Simulation summary

the aqueous cleavage of the Si-N bond of Si(NH2)F2-N(SiH3)2 (a cluster model of silicon nitride) by HF2⁻, 3 further explicit waters, etchant at 1 mol/L, associative path; ωB97M-V/C-PCM//B3LYP-D4 (remark: this method missed its lab check); G(product complex) − G(separated reactants) at 25 °C -98.5 kJ/mol